First-principles data

According to r2SCAN+rVV10, amorphous Ge59Ta31Zr5Te5 oxide (remark: a learned potential made the glass) has a harmonic specific heat at 500 K of 0.472 J/g·K and a harmonic specific heat at 600 K of 0.491 J/g·K.
At the r2SCAN+rVV10 level, amorphous Ag–Sb–Te–Se (15 at.% Ag, 21 at.% Sb, 56 at.% Te and 8 at.% Se) (remark: a learned potential made the glass; this method failed its lab check; its conductivities tend to be low) shows a 600 K thermal conductivity by the Allen-Feldman (AF) method of 0.175 W/(m K).
According to r2SCAN+rVV10, amorphous SiAlTiZrOx (Si:Al:Ti:Zr = 65:18:11:6) (remark: a learned potential made the glass) has an average Al Born effective charge Z* of 2.77 e, an average O Born effective charge Z* of -1.75 e, an average Si Born effective charge Z* of 3.34 e, an average Ti Born effective charge Z* of 3.69 e and an average Zr Born effective charge Z* of 4.44 e.
At the r2SCAN+rVV10 level, amorphous Ga40In31Hf29 oxide (remark: a learned potential made the glass; this method failed its lab check; its conductivities tend to be low) shows a 100 K thermal conductivity by the Allen-Feldman (AF) method of 0.425 W/(m K), a 150 K thermal conductivity by the Allen-Feldman (AF) method of 0.565 W/(m K), a 200 K thermal conductivity by the Allen-Feldman (AF) method of 0.665 W/(m K), a 250 K thermal conductivity by the Allen-Feldman (AF) method of 0.736 W/(m K), a 400 K thermal conductivity by the Allen-Feldman (AF) method of 0.849 W/(m K) and a 500 K thermal conductivity by the Allen-Feldman (AF) method of 0.884 W/(m K).
According to r2SCAN+rVV10, amorphous Si-Al-O-N (cation ratio Si:Al = 79:21, N/(N+O) = 0.6) (remark: a learned potential made the glass) has a mass density ρ_m of 2.92 g cm⁻³.
According to r2SCAN+rVV10, amorphous aluminum boron oxide (Al0.79B0.21O1.5) (remark: a learned potential made the glass) has a minimum thermal conductivity at 300 K (Cahill-Pohl model) of 1.4 W/(m K), a Cahill-Pohl minimum thermal conductivity at high temperature of 1.9 W/(m K), a longitudinal speed of sound of 7.88 km s⁻¹ and a transverse sound speed c_T of 4.38 km s⁻¹.
At the r2SCAN+rVV10 level, amorphous SiBCaOx (Si:B:Ca = 71:21:8) (remark: a learned potential made the glass; the cells have voids) shows a harmonic specific heat at 100 K of 0.282 J/g·K, a harmonic specific heat at 150 K of 0.430 J/g·K, a harmonic specific heat at 200 K of 0.557 J/g·K, a harmonic specific heat at 250 K of 0.664 J/g·K, a harmonic specific heat at 300 K of 0.755 J/g·K and a harmonic specific heat at 400 K of 0.897 J/g·K.
According to DFT-HSE06, La_Al in amorphous AlNO (atomic ratio Al:N:O = 42.9:14.3:42.9) (remark: this method missed its lab check in oxides; a learned potential made the glass; only 3 of 6 sites gave a value) has a site-to-site standard deviation of the vertical transition level (+1 → 0) relative to the valence band maximum of 0.56 eV.